Simulation summary

With r2SCAN, we obtain for Ca2La4Ni3N6 (I4/mmm) a magnetic moment of 0.00 μB per atom.
With r2SCAN, we obtain for the SrLaTiMoO6 (111) surface (Pmmm, no. 47) a surface energy of 1.33 J/m².